We ran HSE06 on F on O's site next to a vacancy of Ga in beta-Ga2O3 (space group C2/m) (charge +1, spin 3/2, on the Ga site with 4 O at a mean 1.84 Å and the O site with 3 Ga at a mean 1.91 Å, about Cs symmetry, nucleus: Ga with 4 O at 1.82 to 1.87 Å, 1.87 Å from the atom with the most spin, mean of 2 alike) (remark: the ground state is unsure) and found that its ⁶⁹Ga quadrupolar coupling constant C_Q is -20.1 MHz, its η is 0.41, its spin density integrated over the atom's Voronoi cell is -0.006 electrons, its local s-channel spin population (PAW-sphere projection) is -0.006 electrons, its p-orbital spin population in the atom's PAW sphere is -0.011 electrons and its d-projected spin magnetization within the atom's PAW sphere is 0.006 electrons.